DFT results

DFT (r2SCAN) predicts that C2InTi3 MAX phase has a principal component of the electric field gradient at the indium site of -22.7 ×10²¹ V/m², an asymmetry parameter η of the In EFG tensor of 0.00, an absolute value of eQV_zz/h at the indium nucleus of 424 MHz, a highest zero-field quadrupole resonance frequency of the In nuclei of 70.6 MHz, a principal component of the electric field gradient at the carbon site of 0.48 ×10²¹ V/m² and an asymmetry parameter η of the C EFG tensor of 0.00. r2SCAN+U gives monoclinic Cu3F8Ga (P21) a principal component of the electric field gradient at the gallium site of -3.65 ×10²¹ V/m², an asymmetry parameter η of the Ga EFG tensor of 0.46, an absolute value of eQV_zz/h at the gallium nucleus of 15.1 MHz and a highest zero-field quadrupole resonance frequency of the Ga nuclei of 7.81 MHz.